Relaxed structures from a DFT study of interstitial C near the interface of nitrided SiO2 on 4H-SiC(11-20)

They can include metastable forms and reference structures, such as a clean host or a free molecule. Learned potentials proposed many of the starting structures, and made any amorphous part.

A periodic cell (C69H4N12O60Si107), relaxed in r2SCAN:
252
Lattice="10.6618 0 0 0 10.0772 0 0.2082 1.0451 27.3764" pbc="T T T"
N 4.556 6.525 0.047
Si 2.595 0.124 0.646
C 2.697 2.028 0.579
Si 0.944 2.867 0.635
Si 4.485 4.971 0.568
Si 8.101 0.479 0.727
Si 9.929 5.389 0.683
Si 6.39 8.057 0.737
C 6.405 9.866 0.741
Si 6.286 2.772 0.788
Si 0.897 7.832 0.798
N 7.918 2.202 0.91
N 6.17 4.503 0.861
N 0.857 4.637 0.851
N 9.982 7.133 0.93
C 4.655 7.475 0.885
N 0.972 9.585 0.89
C 8.906 4.693 2.126
Si 7.108 5.275 2.144
Si 0.072 0.246 2.212
Si 5.379 0.289 2.233
C 0.042 2.139 2.152
Si 3.565 2.709 2.21
Si 8.921 2.814 2.201
C 3.559 4.609 2.166
Si 1.805 5.272 2.193
C 7.184 7.186 2.179
Si 8.971 7.804 2.21
C 3.59 9.726 2.196
C 8.969 9.714 2.175
C 5.342 2.148 2.272
C 1.834 7.159 2.253
Si 3.557 7.858 2.328
Si 8.061 0.265 3.747
Si 0.907 2.773 3.74
C 6.266 4.679 3.742
Si 4.474 5.273 3.722
Si 9.798 5.303 3.732
Si 2.7 0.26 3.757
C 2.678 2.143 3.757
C 8.054 2.169 3.762
Si 6.26 2.785 3.775
C 0.916 4.662 3.75
C 4.505 7.177 3.786
C 9.809 7.201 3.78
Si 0.93 7.805 3.785
Si 6.284 7.807 3.753
C 0.931 9.7 3.775
C 6.278 9.698 3.752
Si 0.046 0.256 5.308
Si 5.385 0.254 5.293
C 10.699 2.15 5.292
C 5.372 2.151 5.303
Si 3.59 2.773 5.291
Si 8.926 2.777 5.304
C 3.592 4.659 5.278
C 8.922 4.667 5.281
Si 1.811 5.286 5.29
Si 7.145 5.299 5.286
C 1.827 7.184 5.308
C 7.158 7.191 5.294
Si 3.606 7.807 5.316
Si 8.93 7.817 5.309
C 3.605 9.699 5.29
C 8.932 9.705 5.295
C 2.707 2.149 6.835
C 8.037 2.153 6.844
Si 0.929 2.772 6.832
Si 6.259 2.776 6.837
C 0.929 4.66 6.832
C 6.261 4.665 6.829
Si 4.484 5.292 6.825
Si 9.816 5.295 6.826
C 4.492 7.187 6.847
C 9.823 7.19 6.839
Si 0.938 7.812 6.841
Si 6.268 7.814 6.831
C 0.937 9.701 6.848
C 6.267 9.702 6.831
Si 2.713 10.332 6.837
Si 8.043 10.336 6.836
C 10.704 2.148 8.374
C 5.371 2.152 8.37
Si 3.595 2.774 8.379
Si 8.927 2.773 8.383
C 3.596 4.663 8.367
C 8.928 4.662 8.369
Si 1.819 5.292 8.37
Si 7.153 5.296 8.367
C 1.829 7.187 8.37
C 7.161 7.189 8.362
Si 3.604 7.813 8.382
Si 8.937 7.812 8.373
C 3.601 9.703 8.378
C 8.935 9.701 8.375
Si 5.379 10.335 8.367
Si 10.711 10.332 8.389
C 2.704 2.15 9.927
C 8.035 2.15 9.925
Si 0.924 2.768 9.918
Si 6.258 2.778 9.904
C 0.93 4.657 9.908
C 6.265 4.666 9.906
Si 4.49 5.295 9.905
Si 9.815 5.289 9.912
C 4.502 7.192 9.917
C 9.831 7.184 9.904
Si 0.947 7.808 9.907
Si 6.279 7.815 9.899
C 0.94 9.698 9.938
C 6.271 9.703 9.895
Si 2.716 10.331 9.926
Si 8.049 10.333 9.915
C 5.376 2.162 11.436
C 3.612 4.67 11.445
Si 1.826 5.281 11.441
Si 7.144 5.3 11.447
C 1.843 7.188 11.428
C 7.172 7.196 11.428
Si 8.959 7.813 11.44
Si 5.393 10.337 11.427
C 10.698 2.143 11.456
Si 3.586 2.779 11.47
Si 8.914 2.76 11.477
C 8.917 4.654 11.459
Si 3.624 7.813 11.461
C 3.606 9.71 11.47
C 8.935 9.705 11.456
Si 10.712 10.322 11.489
Si 0.886 2.735 13.025
Si 6.246 2.785 12.993
C 0.926 4.639 12.989
C 6.261 4.675 13.027
Si 4.476 5.303 13.008
Si 9.839 5.296 12.973
C 4.548 7.186 13.023
C 9.883 7.184 12.972
Si 0.991 7.802 12.986
Si 6.314 7.811 12.987
C 6.288 9.706 12.965
Si 8.066 10.312 13.025
Si 2.702 10.35 13.02
C 8.014 2.14 13.056
C 2.661 2.158 13.053
C 0.948 9.69 13.088
N 10.571 2.016 14.339
N 5.22 2.157 14.269
N 3.487 4.639 14.324
N 2.011 7.12 14.252
N 7.318 7.152 14.288
Si 1.877 5.384 14.424
N 9.007 9.592 14.362
Si 5.346 10.471 14.385
Si 3.639 2.887 14.483
Si 7.237 5.392 14.476
Si 3.588 7.834 14.488
Si 8.932 7.83 14.452
C 3.649 9.7 14.497
Si 8.987 2.777 14.553
C 8.994 4.681 14.563
Si 10.598 10.339 14.572
H 3.138 10.053 15.403
O 6.36 10.141 15.588
O 0.914 5.167 15.743
H 8.407 2.282 15.821
O 6.456 4.939 15.818
O 9.637 7.123 15.763
Si 9.975 5.513 15.936
O 4.196 7.322 15.905
O 3.146 2.532 16.013
O 0.459 9.89 16.077
O 4.156 4.692 17.144
Si 5.739 5.059 17.242
Si 6.409 10.029 17.169
Si 3.341 3.328 17.431
O 9.544 5.074 17.436
Si 4.645 7.606 17.428
O 5.149 9.128 17.617
O 7.79 9.348 17.59
Si 0.544 9.989 17.709
O 6.424 1.421 17.79
O 5.842 6.575 17.779
O 0.364 1.468 18.079
O 1.906 3.584 18.098
O 6.415 4.01 18.262
O 1.976 9.486 18.276
O 3.417 7.357 18.447
O 4.231 2.512 18.523
O 10.102 9.155 18.57
Si 5.84 2.575 18.729
Si 0.936 2.653 19
Si 9.888 5.035 19.016
Si 8.548 9.294 19.009
O 0.451 6.055 19.336
Si 2.765 8.538 19.337
O 10.333 3.544 19.462
O 7.92 8.031 19.793
O 8.285 10.601 19.942
O 8.641 5.501 19.951
O 3.991 9.312 20.049
O 1.803 2.071 20.23
O 6.324 2.342 20.236
O 1.803 7.944 20.497
Si 0.689 6.812 20.755
Si 8.46 6.892 20.79
Si 7.239 1.224 20.971
O 9.929 7.423 21.253
Si 4.599 9.767 21.473
O 6.178 10.171 21.479
Si 2.322 1.752 21.711
O 3.735 0.997 21.846
O 1.094 5.747 21.911
O 8.113 1.99 22.106
O 7.479 6.698 22.052
O 1.148 0.875 22.415
O 4.366 8.552 22.508
O 2.573 3.099 22.574
O 9.801 4.09 22.683
O 7.083 4.259 22.87
Si 8.394 3.307 23.021
Si 0.286 5.159 23.192
Si 6.865 5.815 23.282
O 5.318 6.289 23.551
Si 4.901 7.851 23.859
O 10.239 6.337 24.007
Si 0.915 10.814 24.008
Si 2.31 3.299 24.157
O 6.305 8.52 24.231
O 1.382 4.606 24.25
O 10.02 10.699 24.33
O 8.576 2.834 24.569
O 1.794 9.595 24.55
O 1.445 2.071 24.748
O 7.712 5.975 24.66
O 8.889 8.265 24.914
O 3.659 3.322 25.038
O 3.838 8.175 25.042
O 7.526 10.564 24.985
Si 9.113 6.674 25.091
Si 8.863 1.365 25.164
Si 7.47 8.973 25.211
Si 2.754 9.144 25.761
Si 4.054 3.649 26.568
O 9.522 6.17 26.575
O 3.343 10.431 26.649
O 9.198 1.338 26.744
O 4.031 5.251 26.687
O 7.213 8.551 26.736
H 0.399 3.605 26.783
O 1.81 8.347 26.806
O 5.633 3.267 26.857
H 6.06 1.102 27.212

A periodic cell (C69H4N12O60Si107, charge -1, net moment 1 μB), relaxed in r2SCAN:
252
Lattice="10.6618 0 0 0 10.0772 0 0.2082 1.0451 27.3764" pbc="T T T"
Si 0.706 8.008 0.319
Si 2.592 0.119 0.587
C 2.727 2.098 0.575
Si 0.956 2.864 0.674
Si 9.978 5.391 0.708
C 6.318 9.641 0.736
Si 8.022 0.358 0.752
Si 6.289 2.798 0.812
Si 4.637 5.235 0.797
Si 6.295 7.762 0.771
N 0.896 9.709 0.784
N 7.88 2.106 0.928
N 6.257 4.539 0.924
N 0.889 4.628 0.902
N 4.801 6.939 0.948
N 9.963 7.153 0.892
C 2.136 7.357 1.094
C 8.955 4.646 2.144
Si 3.631 7.688 2.099
C 3.601 9.624 2.118
Si 0.059 0.227 2.191
Si 5.363 0.214 2.217
C 0.045 2.11 2.176
Si 3.595 2.696 2.216
Si 8.927 2.753 2.2
C 3.611 4.579 2.231
Si 7.185 5.251 2.227
C 7.257 7.137 2.223
Si 9.003 7.776 2.234
C 8.959 9.675 2.191
C 5.36 2.095 2.269
Si 1.841 5.195 2.292
C 1.911 6.991 2.521
Si 2.719 0.165 3.706
C 2.695 2.072 3.746
Si 8.06 0.218 3.756
C 8.067 2.122 3.774
Si 0.917 2.702 3.764
Si 6.273 2.733 3.782
C 0.928 4.568 3.813
C 6.294 4.623 3.784
Si 9.832 5.248 3.757
Si 4.504 5.259 3.766
C 4.551 7.148 3.76
C 9.81 7.146 3.808
Si 0.923 7.751 3.821
Si 6.305 7.758 3.765
C 0.929 9.651 3.752
C 6.284 9.655 3.753
Si 5.386 0.202 5.285
C 0.043 2.086 5.315
C 5.38 2.1 5.311
Si 3.598 2.719 5.284
Si 8.938 2.728 5.313
C 3.607 4.61 5.306
C 8.938 4.616 5.305
Si 1.827 5.241 5.314
Si 7.163 5.252 5.313
C 1.832 7.135 5.348
C 7.172 7.143 5.324
Si 3.62 7.752 5.269
Si 8.933 7.765 5.323
C 3.608 9.646 5.275
C 8.936 9.655 5.306
Si 0.054 10.276 5.3
C 2.714 2.1 6.84
Si 0.937 2.723 6.84
Si 6.264 2.73 6.841
Si 4.492 5.249 6.837
Si 9.829 5.249 6.84
C 4.494 7.143 6.845
Si 6.268 7.766 6.836
C 6.269 9.656 6.837
Si 2.718 10.28 6.82
Si 8.047 10.288 6.837
C 8.042 2.106 6.855
C 0.939 4.61 6.859
C 6.27 4.618 6.853
C 9.834 7.143 6.859
Si 0.95 7.762 6.858
C 0.942 9.651 6.853
C 5.375 2.108 8.379
C 10.708 2.103 8.387
Si 3.599 2.73 8.377
Si 8.932 2.729 8.387
C 3.603 4.619 8.384
C 8.934 4.618 8.385
Si 1.826 5.248 8.383
Si 7.159 5.254 8.378
C 1.835 7.143 8.396
C 7.164 7.147 8.377
Si 3.609 7.768 8.375
Si 8.941 7.768 8.378
C 3.604 9.659 8.378
C 8.938 9.658 8.384
Si 5.381 10.291 8.364
Si 10.715 10.287 8.388
C 2.706 2.109 9.932
C 8.037 2.11 9.934
Si 0.927 2.727 9.922
Si 6.26 2.737 9.907
C 0.933 4.616 9.925
C 6.268 4.626 9.922
Si 9.819 5.249 9.919
Si 4.493 5.255 9.911
C 9.834 7.144 9.918
C 4.505 7.152 9.925
Si 0.951 7.768 9.917
Si 6.281 7.775 9.903
C 0.942 9.658 9.948
C 6.272 9.663 9.903
Si 2.718 10.29 9.921
Si 8.05 10.293 9.917
C 5.376 2.125 11.444
Si 1.827 5.245 11.448
C 1.844 7.152 11.444
C 7.173 7.16 11.439
Si 8.96 7.777 11.444
Si 5.393 10.301 11.429
C 10.698 2.106 11.465
Si 3.587 2.742 11.468
Si 8.914 2.724 11.48
C 3.613 4.634 11.455
C 8.918 4.618 11.469
Si 7.145 5.264 11.454
Si 3.625 7.776 11.463
C 3.605 9.673 11.475
C 8.935 9.669 11.465
Si 10.712 10.286 11.495
Si 0.884 2.702 13.028
Si 6.245 2.752 12.995
C 0.924 4.606 12.999
C 6.259 4.642 13.038
Si 4.474 5.27 13.012
Si 9.838 5.264 12.975
C 4.548 7.152 13.033
C 9.883 7.151 12.981
Si 0.99 7.769 12.995
Si 6.313 7.779 12.991
C 6.288 9.673 12.973
Si 2.701 10.316 13.021
Si 8.065 10.28 13.028
C 2.659 2.123 13.055
C 8.013 2.107 13.063
C 0.945 9.658 13.106
N 10.568 1.991 14.348
N 5.218 2.126 14.274
N 3.483 4.608 14.33
N 2.008 7.089 14.266
N 7.316 7.124 14.296
Si 1.872 5.354 14.43
N 9.004 9.564 14.371
Si 5.343 10.441 14.387
Si 3.636 2.855 14.476
Si 7.235 5.365 14.479
Si 3.586 7.803 14.492
Si 8.929 7.803 14.452
C 3.647 9.669 14.501
Si 8.984 2.75 14.555
C 8.989 4.653 14.564
Si 10.591 10.317 14.588
H 3.136 10.023 15.406
O 6.348 10.118 15.603
O 0.901 5.146 15.748
H 8.407 2.258 15.827
O 6.466 4.927 15.834
O 9.634 7.104 15.768
Si 9.962 5.492 15.931
O 4.186 7.302 15.918
O 3.143 2.505 16.006
O 0.422 9.908 16.119
O 4.15 4.689 17.123
Si 5.732 5.051 17.246
Si 6.38 10.019 17.184
Si 3.32 3.334 17.404
O 9.496 5.061 17.424
Si 4.623 7.591 17.442
O 5.121 9.116 17.63
O 7.761 9.347 17.619
O 6.378 1.412 17.803
O 5.824 6.564 17.797
Si 0.516 10.002 17.751
O 1.869 3.626 18.019
O 0.379 1.477 18.157
O 6.388 4 18.276
O 1.946 9.472 18.293
O 4.19 2.523 18.516
O 3.393 7.346 18.46
O 10.061 9.185 18.615
Si 5.796 2.57 18.739
Si 0.944 2.725 18.996
Si 9.842 5.063 19.002
Si 8.502 9.3 19.048
O 0.386 6.116 19.288
Si 2.741 8.529 19.351
O 10.323 3.588 19.457
O 7.857 8.038 19.825
O 8.598 5.516 19.949
O 8.217 10.603 19.976
O 3.964 9.296 20.068
O 1.896 2.293 20.217
O 6.26 2.339 20.252
O 1.767 7.944 20.506
Si 0.628 6.832 20.728
Si 8.408 6.892 20.813
Si 7.168 1.225 21.006
O 9.879 7.452 21.242
Si 4.522 9.775 21.508
O 6.102 10.183 21.519
Si 2.34 1.935 21.712
O 3.65 1.011 21.824
O 1.003 5.724 21.846
O 8.044 1.986 22.136
O 7.449 6.661 22.084
O 1.016 1.239 22.35
O 4.299 8.553 22.535
O 2.731 3.22 22.623
O 9.737 4.084 22.677
O 7.042 4.241 22.964
Si 8.356 3.283 23.07
Si 0.206 5.178 23.155
Si 6.831 5.809 23.343
O 5.283 6.296 23.588
Si 0.993 0.921 23.939
O 10.144 6.358 23.944
Si 4.841 7.857 23.892
O 2.164 9.906 24.116
Si 2.352 3.468 24.185
O 1.33 4.702 24.203
O 6.25 8.544 24.221
O 10.159 10.694 24.418
O 8.615 2.771 24.59
O 7.677 5.988 24.718
O 1.504 2.219 24.762
O 8.864 8.26 24.941
O 7.57 10.514 24.965
O 3.639 3.699 25.109
Si 9.102 6.673 25.122
O 3.772 8.161 25.09
Si 8.913 1.299 25.193
Si 7.428 8.933 25.223
Si 2.671 9.296 25.533
O 1.219 8.806 26.103
O 3.267 10.472 26.538
O 9.59 6.157 26.574
Si 4.065 3.951 26.652
O 7.094 8.397 26.696
O 9.157 1.242 26.782
H 0.401 3.615 26.822
O 5.615 3.414 26.859
O 4.164 5.578 26.851
H 5.981 10.999 27.213

A periodic cell (C69H4N12O60Si107, charge +2), relaxed in r2SCAN:
252
Lattice="10.6618 0 0 0 10.0772 0 0.2082 1.0451 27.3764" pbc="T T T"
N 4.349 6.556 0.241
Si 2.588 0.146 0.615
C 2.702 2.048 0.56
Si 0.94 2.876 0.619
Si 4.518 4.887 0.627
Si 8.116 0.471 0.718
Si 9.934 5.386 0.672
Si 6.502 8.042 0.715
C 6.385 9.832 0.718
Si 6.295 2.767 0.764
N 6.192 4.524 0.846
N 0.867 4.648 0.848
Si 0.906 7.846 0.772
N 7.912 2.189 0.905
N 9.993 7.138 0.918
C 4.638 7.505 0.897
N 0.977 9.595 0.877
C 0.045 2.145 2.141
C 8.917 4.691 2.124
Si 0.076 0.255 2.202
Si 5.389 0.299 2.234
Si 3.562 2.692 2.199
Si 8.925 2.809 2.2
C 3.561 4.609 2.174
Si 1.797 5.272 2.199
Si 7.134 5.264 2.16
C 1.845 7.172 2.244
C 7.187 7.177 2.165
Si 9.002 7.813 2.205
C 8.969 9.714 2.171
C 3.59 9.753 2.184
C 5.349 2.155 2.252
Si 3.496 7.94 2.436
C 2.679 2.155 3.749
Si 0.901 2.778 3.74
C 0.922 4.668 3.749
C 6.269 4.682 3.735
Si 4.478 5.264 3.736
Si 9.801 5.299 3.738
C 6.282 9.706 3.741
Si 2.686 0.28 3.781
Si 8.069 0.271 3.753
C 8.058 2.172 3.756
Si 6.266 2.784 3.775
C 4.514 7.181 3.753
C 9.808 7.199 3.773
Si 0.922 7.819 3.799
Si 6.297 7.825 3.76
C 0.928 9.709 3.768
Si 0.044 0.265 5.317
Si 5.39 0.263 5.3
C 0.04 2.156 5.287
C 5.375 2.156 5.294
Si 3.595 2.778 5.299
Si 8.927 2.781 5.309
C 3.594 4.665 5.275
C 8.925 4.67 5.278
Si 1.811 5.288 5.299
Si 7.152 5.3 5.294
C 1.827 7.188 5.303
C 7.161 7.194 5.284
Si 3.594 7.82 5.337
Si 8.933 7.823 5.317
C 3.607 9.705 5.283
C 8.934 9.708 5.291
Si 8.046 0.265 6.844
C 2.709 2.155 6.83
C 8.04 2.157 6.839
Si 0.93 2.777 6.839
Si 6.264 2.78 6.843
C 0.932 4.665 6.83
C 6.264 4.669 6.823
Si 4.488 5.292 6.833
Si 9.818 5.298 6.835
C 4.497 7.189 6.833
C 9.825 7.193 6.834
Si 6.274 7.821 6.837
C 0.939 9.706 6.842
C 6.269 9.706 6.825
Si 2.712 0.263 6.851
Si 0.935 7.819 6.854
C 5.375 2.156 8.364
C 10.707 2.152 8.371
Si 3.599 2.779 8.386
Si 8.93 2.777 8.389
C 3.6 4.667 8.363
C 8.931 4.665 8.367
Si 1.822 5.295 8.378
Si 7.156 5.299 8.374
C 1.832 7.19 8.366
C 7.163 7.192 8.356
Si 3.604 7.82 8.391
Si 8.938 7.817 8.381
C 3.604 9.707 8.374
C 8.938 9.705 8.371
Si 5.382 10.341 8.374
Si 10.712 10.338 8.399
C 2.708 2.154 9.924
C 8.039 2.154 9.922
Si 0.928 2.772 9.925
Si 6.261 2.781 9.91
C 0.934 4.661 9.907
C 6.268 4.669 9.903
Si 4.493 5.298 9.912
Si 9.818 5.291 9.919
C 4.505 7.195 9.91
C 9.834 7.187 9.9
Si 0.949 7.814 9.917
Si 6.282 7.819 9.905
C 0.943 9.702 9.934
C 6.274 9.706 9.892
Si 2.718 10.336 9.935
Si 8.051 10.338 9.923
C 5.38 2.165 11.433
C 3.616 4.673 11.443
Si 1.829 5.284 11.448
C 1.846 7.19 11.426
C 7.175 7.198 11.425
Si 8.961 7.817 11.448
Si 5.396 10.342 11.434
C 10.703 2.146 11.455
Si 3.59 2.782 11.477
Si 8.917 2.763 11.483
C 8.922 4.657 11.458
Si 7.147 5.302 11.454
Si 3.627 7.817 11.469
C 3.609 9.712 11.469
C 8.939 9.707 11.453
Si 10.716 10.328 11.498
Si 0.89 2.738 13.032
Si 6.25 2.788 12.998
C 0.93 4.642 12.99
C 6.265 4.677 13.025
Si 4.48 5.306 13.014
Si 9.841 5.298 12.98
C 4.551 7.189 13.021
C 9.886 7.186 12.969
Si 0.994 7.806 12.994
Si 6.317 7.814 12.993
C 6.291 9.708 12.963
Si 8.067 10.317 13.032
Si 2.706 10.355 13.028
C 8.019 2.143 13.054
C 2.667 2.162 13.052
C 0.95 9.693 13.085
N 2.016 7.122 14.248
N 10.574 2.017 14.337
N 5.223 2.158 14.265
N 3.49 4.641 14.321
N 7.323 7.152 14.284
Si 1.881 5.387 14.432
N 9.012 9.593 14.355
Si 5.35 10.474 14.393
Si 3.645 2.89 14.492
Si 7.239 5.392 14.485
Si 3.592 7.837 14.497
Si 8.933 7.832 14.461
C 3.652 9.703 14.499
Si 8.991 2.781 14.561
C 8.998 4.683 14.563
Si 10.603 10.342 14.58
H 3.145 10.055 15.408
O 6.368 10.137 15.588
O 0.916 5.17 15.743
H 8.407 2.278 15.822
O 6.454 4.937 15.818
O 9.643 7.124 15.762
Si 9.978 5.514 15.944
O 4.201 7.318 15.903
O 3.149 2.529 16.012
O 0.458 9.878 16.072
O 4.156 4.687 17.14
Si 5.739 5.055 17.248
Si 6.406 10.025 17.174
Si 3.339 3.326 17.436
O 9.537 5.069 17.433
Si 4.645 7.601 17.433
O 5.143 9.126 17.613
O 7.786 9.339 17.59
Si 0.536 9.978 17.709
O 6.419 1.417 17.791
O 5.844 6.572 17.78
O 0.351 1.46 18.062
O 1.897 3.578 18.089
O 6.415 4.005 18.264
O 1.969 9.477 18.271
O 3.413 7.349 18.445
O 4.227 2.511 18.53
O 10.097 9.143 18.571
Si 5.837 2.571 18.732
Si 0.923 2.645 18.982
Si 9.878 5.021 19.015
Si 8.543 9.282 19.01
O 0.441 6.041 19.338
Si 2.753 8.527 19.33
O 10.321 3.53 19.457
O 7.912 8.02 19.796
O 8.279 10.586 19.949
O 8.629 5.484 19.951
O 3.975 9.309 20.046
O 1.788 2.057 20.213
O 6.32 2.333 20.241
O 1.795 7.934 20.496
Si 0.681 6.802 20.75
Si 8.453 6.875 20.782
Si 7.227 1.208 20.968
O 9.919 7.403 21.262
Si 4.58 9.772 21.46
O 6.161 10.157 21.484
Si 2.312 1.751 21.687
O 3.726 1.005 21.847
O 1.089 5.741 21.917
O 8.095 1.963 22.124
O 7.475 6.673 22.053
O 1.143 0.871 22.409
O 4.316 8.568 22.517
O 2.547 3.101 22.558
O 9.775 4.088 22.683
O 7.064 4.236 22.909
Si 8.381 3.286 23.019
Si 0.266 5.152 23.179
Si 6.856 5.8 23.276
O 5.311 6.288 23.561
Si 4.917 7.859 23.821
O 10.229 6.331 24.014
Si 0.935 10.797 23.995
Si 2.291 3.296 24.133
O 6.346 8.527 24.127
O 1.34 4.581 24.259
O 10.048 10.66 24.36
O 1.831 9.575 24.532
O 8.59 2.807 24.572
O 7.689 5.986 24.672
O 1.484 2.04 24.757
O 3.647 3.372 25.019
O 8.897 8.255 24.999
O 7.534 10.543 25.042
Si 9.104 6.651 25.092
O 3.942 8.2 25.102
Si 8.884 1.344 25.159
Si 7.459 8.948 25.166
Si 2.789 9.152 25.737
Si 4.052 3.675 26.535
O 9.506 6.145 26.588
O 4.063 5.293 26.698
O 7.032 8.461 26.666
O 3.374 10.431 26.658
O 9.212 1.323 26.753
O 5.631 3.284 26.841
H 0.397 3.618 26.767
O 1.861 8.352 26.809
H 6.075 1.08 27.172
